Computed values

With r2SCAN+rVV10, we obtain for a neutral Bi atom on P's site in clean (110)-oriented InP surface (1.47 nm² cell) a Bader charge of the Bi atom in the top atomic layer of -0.27 e, a Bader charge of the Bi atom in the second atomic layer of -0.50 e, a net atomic charge of Bi from Bader analysis, third layer of -0.55 e, a q_Bader(Bi), fourth atomic layer of -0.52 e and a Bader charge of the Bi atom in the sixth atomic layer of -0.53 e.